Simulation summary

At the r2SCAN level, F-doped amorphous Ga-Zn-O (one F_O, Ga:Zn = 1:5) (O site, pre-defect bonds 1.80/1.82 Å to Ga and 1.96 Å to Zn, EF = EC, vs. ½F2 and ½O2) (remark: a learned potential made the glass; not checked against measurements; one site in one model; the ion has left its site, so it's more like an interstitial near a neutral vacancy) shows a defect formation energy, q = -1 of 0.61 eV. According to HSE06 (relaxed in HSE06), interstitial H in amorphous In-Ga-Zn oxide (In:Ga:Zn = 1:3:6) (remark: a learned potential made the glass; not checked against measurements; the RPA puts such levels lower in energy) has a standard deviation of ε(+1/-1) across sites (hydride only for q = -1) of 0.19 eV. According to RPBE, the jump of one solute Mg atom into a neighboring Cu vacancy in Cu (space group Fm-3m) (2.53 Å jump with fractional vector 0, 0.5, 0.5) (remark: not checked against measurements) has a migration energy Em of 0.28 eV. At the r2SCAN level, an O atom (of a hydroxyl; neighbours Ga at 1.89 Å (which has 4 O), Ga at 1.95 Å (5 O); H at 0.974 Å; 0.97 Å from the defect) at interstitial H (charge -1; as a hydroxyl; nearest metals Ga at 2.5 Å, Ga at 2.5 Å, Ga at 2.6 Å, Ga at 2.7 Å and Ga at 2.7 Å) in glassy Ga2O3 (remark: such values missed their lab check; a learned potential made the glass; metals trap two of the electrons, and in HSE06 such forms are almost never as stable as charge +1; includes a lasting rearrangement of the glass) shows an electric quadrupole coupling constant C_Q of the O-17 nucleus of 7.41 MHz and an asymmetry parameter η of the electric field gradient tensor of 0.78. According to LC-ωPBE-D3(BJ)/SMD//B3LYP-D4, Sc-N bond breaking by H3PO4(aq) in ScN modeled as a Sc(OH)2(H2O)-NHSc(OH)2(H2O) cluster (3 additional explicit waters, etchant concentration 1 mol/L, via initial coordination of the entering group to the metal) (remark: this method missed its lab check; includes the metal's uptake of water; the metal may hold too few waters; forms with a further bridge, which can be much lower, were left out) has a Gibbs free energy of association of the separated reactants into the reactant complex at 25 °C of -100.2 kJ mol⁻¹, an activation free energy from the separated reactants to the first transition state (Sc–O bond formation) at 25 °C of -93.7 kJ mol⁻¹, a relative Gibbs energy of intermediate 1 (bond intact, new group other than H2O on the metal center, 25 °C, separated reactants = 0) of -134.8 kJ mol⁻¹, a Gibbs free energy of TS2 (Sc–O bond formation) relative to the separated reactants at 25 °C of -103.5 kJ mol⁻¹, a Gibbs free energy of the second intermediate (bond intact, new non-water ligand on the metal) relative to the separated reactants at 25 °C of -138.8 kJ mol⁻¹ and a G_rel of the product complex (25 °C, reference: infinitely separated reactants) of -193.2 kJ mol⁻¹. At the B2GP-PLYP-D3(BJ)//ωB97X-D3(BJ) level, the gas-phase ion-pair formation e⁻ + InMe2(iPr) → InMe(iPr)⁺ + CH3⁻ + e⁻ (remark: not checked against measurements) shows a thermochemical reaction threshold ΔE(0 K) of 8.28 eV. According to PBE0-D3(BJ)//ωB97X-D3(BJ), the gas-phase dissociative electron attachment e⁻ + tBuCl → tBu⁻ + Cl (parent molecule: tert-butyl chloride) (remark: not checked against measurements) has a thermochemical reaction threshold ΔE(0 K) of 3.71 eV. At the harmonic transition-state theory on RPBE//rev-vdW-DF2 level, RuOF(a) → RuO(a) + F(a) on the Ru(0001) surface with a preadsorbed oxygen density of 7.9 atoms/nm² (slab cell with a surface area of 1.02 nm²) (remark: the barrier may be too high, as the path starts above the reactants' lowest state) shows a base-10 logarithm of the forward reaction rate constant in s⁻¹ at 200 °C of 0.9, a base-10 logarithm of the forward reaction rate constant in s⁻¹ at 300 °C of 3.0, a base-10 logarithm of the forward reaction rate constant in s⁻¹ at 400 °C of 4.6 and a log10 of the reverse rate constant in s⁻¹ at 300 °C, per site at unit coverages of 9.6. According to r²SCAN+rVV10, the reaction SiH3* + H* → SiH2* + H2(g) (elimination from an adsorbed fragment; the group's H leaves with the other site's H) at two bonded surface atoms (Ga-H and N-SiH3) on otherwise clean GaN(10-10) (1.32 nm² cell) (remark: not checked against measurements) has an activation energy of 2.16 eV, a ΔE‡_rev (adsorbed products) of 0.05 eV and a ΔE‡_overall, largest rise from any state to a subsequent one, desorption step included of 2.38 eV. At the DD-RSH-CAM level, a C_i center in 2H-MoSe2 (space group No. 194) (remark: a lower state may be missing; a charge may not be stable; this method missed its lab check) shows a trap level Et − Ev (0/-1) of 0.82 eV, a trap depth Ec − Et (0/-1) of 0.56 eV, a trap level Et − Ev (-1/-2) of 1.04 eV and a trap depth Ec − Et (-1/-2) of 0.35 eV. At the DD-RSH-CAM level, Mg on Si's site in alpha-Si3N4 (space group P31c) (on the 6c site with 4 N neighbours at a mean 1.73 Å) shows a FWHM at 300 K of the luminescence from electron capture by a centre of charge -1 of 0.73 eV. According to unimolecular rate theory on ωB97M(2)//PBE0-D3(BJ), gaseous OCHCHCO (10 Pa mixed with 100 Pa of N2) (remark: the same calculation in ωB97M-V missed its lab check on main-group rates; faster routes may be missing; the fastest channel needs a change of spin, so may be far slower; a species has a lower, rearranged form) has an upper bound on the total one-step unimolecular decomposition rate constant, as log10(k/s⁻¹), at 100 °C of -27.2, an upper bound on the total one-step unimolecular decomposition rate constant, as log10(k/s⁻¹), at 200 °C of -18.2, an upper bound on the total one-step unimolecular decomposition rate constant, as log10(k/s⁻¹), at 300 °C of -12.4, an upper bound on the total one-step unimolecular decomposition rate constant, as log10(k/s⁻¹), at 400 °C of -8.4 and a T(k_tot,upper = 0.01 s⁻¹) for one-step unimolecular decomposition of 680 °C. According to BEEF-vdW on rescaled rev-vdW-DF2 geometries, Mg substituting for one Si atom at a depth of 1.5 Å in Si-terminated IrSi(011) (cell edges b₀ < a₀ < c₀) (remark: the same calculation in rev-vdW-DF2 missed its lab check on pure metals; reference state: a whole plane shifted sideways, so it may depend on the slab's size) has an energy of segregation from the corresponding site 4.5 Å deep to this site (negative if favorable) of 0.01 eV. At the r2SCAN level, a Zn atom (bonded to 5 O; 2.86 Å from the defect) at interstitial H (charge +1; as a hydroxyl; nearest metals Ga at 2.4 Å, Ga at 2.6 Å, Zn at 2.6 Å, Zn at 2.9 Å and Ga at 3.0 Å) in low-density amorphous InGaZnO4 (5.53 g/cm³) (remark: not checked against measurements; a learned potential made the glass; without the cell's charged background, about 0.2 eV higher per unit of positive charge; with the core hole its sign may differ) shows an initial-state contribution to the Zn 1s binding energy shift from the average over Zn atoms in the defect-free film of -0.17 eV and an initial-state chemical shift of the Zn 1s XPS binding energy from the same atom's defect-free value of 0.10 eV. At the HSE06 level, a Fe_Zr center in monoclinic ZrO2 (charge -1, spin 5/2, about C1 symmetry, nucleus: O with 3 Zr at 2.13 to 2.24 Å and 1 Fe at 2.17 Å, 2.17 Å from the atom with the most spin) shows a ¹⁷O principal hyperfine coupling constant (smallest in magnitude) of -5.08 MHz, an intermediate-magnitude principal value of the ¹⁷O hyperfine tensor of -5.79 MHz, a largest-magnitude principal value of the ¹⁷O hyperfine tensor of -13.1 MHz and a core contribution to the ¹⁷O Fermi contact term of 2.00 MHz. According to r²SCAN+rVV10, the reaction MoO2Cl2 → MoOCl2* + O* at a full inhibitor layer of methanethiol (bound by MeSH → CH3S* + ½ H2; 7.8 per nm²), less one molecule per cell, on bare Mo(110) (1.54 nm² cell) (remark: the inhibitors move aside, over an unknown barrier) has a shorter forming-or-breaking Mo-O distance at the TS of 1.96 angstrom and a reacting Mo-O distance at the transition state (longer of two) of 2.43 angstrom. According to rev-vdW-DF2, In substituting for one Si atom at a depth of 1.4 Å in Si-terminated NiSi2(111) (remark: metastable, as the impurity lies lower away from the site) has an In height above the topmost atoms of the clean surface of -1.43 angstrom, a displacement Δr of In from its nominal lattice site of 0.01 angstrom, a shortest In–Ni distance of 2.48 angstrom, a shortest In–Si distance of 2.75 angstrom, a Bader charge on In of 0.44 e and a greatest distance moved by a host atom of 0.19 angstrom. At the HSE06 on r²SCAN geometries level, an O atom (bonded to 3 In and 1 Zn at 2.10 to 2.34 Å) in amorphous In-Ga-Zn-O (In:Ga:Zn = 4:2:3) (quenched sample no. 2, free of defects) (remark: such values missed their lab check; a learned potential made the glass) shows an electric quadrupole coupling constant C_Q of the O-17 nucleus of 4.76 MHz. At the PBEsol level, one molybdenum adatom on a 1×1 commensurate copper overlayer two atomic layers thick on Rh(111) (remark: functionals disagree on its spin; the added element's arrangement is assumed) shows a dTS(ad–Cu), shortest, lowest-barrier hop of 2.48 angstrom, an adatom z coordinate at the saddle point of the easiest hop, with the clean surface's topmost atom at z = 0 of 1.85 angstrom, a net atomic charge from Bader analysis at the saddle of the easiest hop of 0.35 e and an adatom local spin magnetic moment, magnitude, by Hirshfeld analysis at the saddle of the minimum-barrier hop of 3.65 μB. According to r²SCAN+rVV10, a free-standing (110) film of 8 cation layers cut from cubic (fluorite, Fm-3m) CeO2 (with 2 × (O replaced by NH) on each face per 42 Å² cell) (remark: not checked against measurements) has a mean cation–NH bond distance for 3-fold coordinated NH at the surface of 2.43 angstrom, a mean net Bader charge of NH bridging 3 cations at the surface of -1.02 e, an average bond length of 3-fold coordinated surface O of 2.29 angstrom and a mean Bader charge of 3-coordinate oxygen at the surface of -1.18 e. At the HSE06-D3(BJ)//r²SCAN+rVV10 level, the reaction O-H* + Mo(MeCp)(CO)2(NO) → O-Mo(CO)2(NO)* + MeCpH (Mo(MeCp)(CO)2(NO) = dicarbonyl(methylcyclopentadienyl)(nitrosyl)molybdenum) on amorphous Al2O3 surface with an OH density of 7.2 nm⁻² (in-plane cell area 1.11 nm²) (remark: r2SCAN+rVV10 missed its lab check on barriers; a higher saddle may lie on the way; crowded by its periodic images; one patch of a glass that a learned potential made; the slab has a lower form) shows an activation barrier relative to the adsorbed state of 1.40 eV and a transition-state energy referenced to the reactants at infinite separation of 0.21 eV. According to rev-vdW-DF2, the NH3* + O* -> NH2* + OH* step on the Si-terminated C54-TiSi2(111) slab has a N-H bond length in the transition state (breaking bond) of 1.46 angstrom, a H-O bond length in the transition state (forming bond) of 1.15 angstrom, an absolute value of the transition-state imaginary frequency, frozen slab of 603 cm-1, a q_ads(TS), net Bader charge of -1.53 e and a zero-point vibrational energy correction to the forward reaction barrier of -0.13 eV. According to r2SCAN, Mn solute at the CSL-matched Cu(111)‖W(110) interface (ground-state site, 1 solute atom / 1.11 nm², 10:8 surface-cell match, in-plane rotation 5.3°, strain in W -0.3% and -2.3%) (remark: an idealized interface, with no sites tried inside the W) has a smallest Mn-Cu spacing around the Mn solute of 2.48 angstrom, a smallest Mn-W spacing around the Mn solute of 2.67 angstrom, a Mn solute charge from Bader analysis of 0.57 e, a μ_Hirshfeld(Mn solute) of 3.63 μB and a volume of the Voronoi polyhedron around the Mn solute of 12.9 Å³. According to r²SCAN-D4//ωB97X-D3(BJ), the gas-phase DEA pathway of Ni(C2H4)(CO) with Ni(C2H4)⁻ as the ionic fragment and CO as the neutral fragment (remark: not checked against measurements) has a thermochemical reaction threshold ΔE(0 K) of 2.06 eV. According to r²SCAN+rVV10, one N2 molecule in a-C:H with 36 at.% H (modeled as C96H54) (bottleneck in one glass model, ring made of 17 carbon atoms, centred 1.58 Å from the nearest unperturbed host atom, closest guest–host contact N–H at 2.01 Å, transition-state structure) (remark: the glass is a bond-switching model; for the intact gas, which may also react with the glass) has a guest harm. vib. freq. (highest, glass fixed) of 2430 cm-1, an ω_harm of the guest (2nd highest mode, fixed host) of 340 cm-1, a harmonic wavenumber ν̃ of the 3rd highest guest mode in a rigid glass matrix of 270 cm-1, a 4th highest guest harmonic frequency in the frozen-host approximation of 250 cm-1 and a 5th highest guest harmonic frequency in the frozen-host approximation of 220 cm-1. At the r²SCAN+rVV10 level, the etch step (*Si)3SiF + H2O(g) + H2O(g) → (*Si)3Si(OH) + HF(g) + H2O(g) (H2O replacing F, with a second H2O as the proton's relay) on Si(111), with one F on each top Si atom (1.15 nm² cell) (remark: not checked against measurements) shows a combined adsorption energy of the two reactant molecules before reaction (negative = exothermic) of -0.88 eV, a net reaction energy including product desorption, relative to the separated reactants of 0.28 eV, an E(adsorbed products) − E(separated reactants) of -0.68 eV and an energy to desorb both gaseous products of 0.96 eV. According to RPBE//rev-vdW-DF2, the Mo2N(001) slab (β phase, Mo/N termination) with MoNCl adsorbed (remark: the same calculation in rev-vdW-DF2 missed its lab check) has a reaction energy to form it from solid molybdenum and gaseous HCl, NH3 and H2 of -0.51 eV. According to PBEsol on r²SCAN+rVV10 geometries, a free-standing (111) slab of polar orthorhombic (Pca21) HfO2 with 4 cation layers (spontaneous polarization along c, positive termination gains 1 F⁻ and negative termination has 1 O swapped for F, both per 45 Å²) (remark: not checked against measurements) has a surface energy per unit area (mean of both faces, relative to the crystal and free HF and H2O at 0 K) of 0.8 J m⁻², a formation energy relative to bulk monoclinic P21/c and gas-phase HF and H2O at 0 K of 356.6 meV per cation, an E(parent bulk) − E(monoclinic P21/c bulk) of 60.0 meV per cation, a ΔE_rxn per surface charge pair for bare slab + HF → modified slab + H2O of -3.025 eV and a ΔE_vac (P+ surface minus P− surface) of 0.53 eV. At the ωB97M-V//ωB97X-D3(BJ) level, the Se(SiH3) + SiH3⁺ product channel in the gas-phase dissociation of Se(SiH3)2⁺ (remark: not checked against measurements) shows a dissociation energy D_0 of 2.47 eV. According to r2SCAN, an extra Si atom in amorphous Ta50N32O18 (relaxed from the largest voids, mean over sites) (remark: this method missed its lab check; a learned potential made the glass; the glass settled further at some sites; single hops understate the barrier to diffusion) has a lowest hopping barrier (single jump) of 1.32 eV and an E_sol at the TS of the minimum-barrier hop (vs. bulk Si) of 1.87 eV. At the r2SCAN level, Mn_Pt at the (111) CTB in Pt (space group No. 225) (remark: this method missed its lab check) shows a Δγ per 1% of sites (dilute random solution estimate) of -1.9 mJ/m². At the r2SCAN level, an O atom (bonded to 2 In and 1 Ga; to 2 In, 1 Ga and 1 Zn without the defect; 3.19 Å from the defect) at an O vacancy holding one H (charge +1; as H on metal; the missing O was bonded to 1 In, 1 Ga and 1 Zn; nearest metals Zn at 1.7 Å, In at 2.1 Å, Ga at 2.5 Å, Ga at 3.0 Å and Zn at 3.6 Å) in amorphous In-Ga-Zn oxide (In:Ga:Zn = 2:1:1) (remark: not checked against measurements; a learned potential made the glass; includes a lasting rearrangement of the glass; without the cell's charged background, about 0.2 eV higher per unit of positive charge; with the core hole its sign may differ) shows an initial-state contribution to the O 1s binding energy shift from the average over O atoms in the defect-free film of 0.22 eV and an initial-state chemical shift of the O 1s XPS binding energy from the same atom's defect-free value of -0.07 eV.